DFT results

r2SCAN gives the (11-20) CsScGeBr6 surface [P312, no. 149] (7.0 Å film) a theoretical minimum vertical band gap of 3.475 eV. PBEsol gives a (110) slab of Hf3SiN (about 10 Å thick (on the ordered crystal's own axes), with Ti for the outermost Hf) an electronic density of states near the Fermi level (within about 0.2 eV) of 0.698 states/eV per atom, a spin polarization around the Fermi energy of -3.54 % and a maximum site-projected spin moment of 0.029 μ_B. r2SCAN predicts that the (10-10) AuCoO2 surface [R-3m, no. 166] (8.3 Å film) has an average nearest-neighbor distance ⟨dNN⟩ of 1.919 angstrom, a slab thickness d between the centres of the outermost atoms of 7.606 angstrom and a shortest interatomic distance of 1.766 angstrom. r2SCAN+D3(BJ)-ATM predicts that Cl replacing I (2-fold site) in Cs2CaI4 [I4/mmm, no. 139] (1 in 20) has a substitutional energy of -0.6 eV. r2SCAN predicts that the (101) surface of IrCoGe4 [P4/mmm] (13.3 Å film) (remark: doubtful: the cells may differ in a second way, such as a distortion that only some of them made, so their differences needn't come from the stated change) has a surface energy per unit area of 0.9 J/m2. rVV10 predicts that Te replacing S (site 2 of 4) in Zr2TiSnS8 [P2/m, no. 10] (1 in 16) has a substitutional energy of 1.4 eV. PBEsol gives TaTiV3Cu [R3m] an electronic density of states near the Fermi level (within about 0.4 eV) of 1.167 states/eV per atom and a ΔE_mix vs. R-3m Ti2V3Cu and R-3m Ta2V3Cu of 4.104 meV per atom. r2SCAN+SOC predicts that a neutral Pt-on-In antisite defect (3-fold site) in BaPtIn5 [P4/mmm, no. 123] (28-atom cell, from the pure elements) has a formation enthalpy of 0.6 eV. mBEEF predicts that In substituting for Rh in Ti2Rh [I4/mmm] (5.56% In) has an electronic density of states near the Fermi level (within about 0.4 eV) of 0.579 states/eV per atom. OFR2 gives Hf replacing Zr (site 4 of 4) in Zr4VCN4 [Cm, no. 8] (1 in 12) an electronic density of states near the Fermi level (within about 0.4 eV) of 0.403 states/eV per atom. r2SCAN predicts that a neutral B interstitial in Ru2Co3Ni [Pm, no. 6] (36-atom cell, from the pure elements) has a formation enthalpy of 0.6 eV. HSE06 gives Mg6Zn2Se5STe2 [Fmm2, no. 42] a calculated density of 3.748 g/cm^3, an average nearest-neighbor distance ⟨dNN⟩ of 2.536 angstrom, a unit-cell parameter a of 8.419 angstrom, a b-axis length of 8.481 angstrom, a unit-cell edge length c of 23.80 angstrom and an average distance between Se and its 4 nearest neighbours of 2.565 angstrom. PBEsol predicts that Ba2SrCa [R3m, no. 160] (remark: without LO-TO splitting) has a top zone-centre optical mode of 116 cm⁻¹. HSE06 gives BaAg2SnSeS2Te [P1] a theoretical electronic band gap of 1.3 eV. PBEsol gives Cu3HgCo4S8 [R-3m, no. 166] a heat of formation of -0.3 eV per atom. PBEsol gives Ga replacing Zn in Ba3Mg2Zn [P4/mmm, no. 123] (1 in 4) a substitutional energy of -0.5 eV. PBEsol gives the neutral Fe vacancy (site 2 of 4) in Fe7Ni [R-3m, no. 166] (32-atom cell, Fe-rich) a formation enthalpy of 1.7 eV. HSE06 predicts that CsNaHgTe2 [C2/m, no. 12] has a theoretical widest DOS gap near the Fermi level EF of 2.439 eV and a theoretical energy of the lowest unoccupied state relative to the highest occupied state of 2.439 eV. LDA gives the (11-20) surface of CaNbB4 [P6/mmm] (7.7 Å film) an electron work function of 3.5 eV. r2SCAN+rVV10 predicts that AuSn [Pnma, no. 62] has an electronic density of states near the Fermi level (within about 0.2 eV) of 0.434 states/eV per atom. When GaSe (P63/mmc) is measured, a = 3.755, c = 15.94 Å (hexagonal). r2SCAN+D3(BJ) gives 2H beta-gallium selenide a unit-cell parameter a of 3.755 angstrom and a unit-cell edge length c of 16.12 angstrom. SOGGA predicts that Sr2MgSb2 [Cmc2_1, no. 36] has a V/N of 33 Å3/atom. PBEsol predicts that the neutral O vacancy (site 3 of 5) in PbBAsO5 [P3_1, no. 144] (24-atom cell) has a theoretical widest DOS gap near the Fermi level EF of 3.274 eV and a theoretical energy of the lowest unoccupied state relative to the highest occupied state of 3.274 eV. MACE-MPA-0 (machine-learned potential) gives Sn replacing Al in RhGa4Al [I4/mcm, no. 140] (1 in 4) a substitutional energy of 1.0 eV.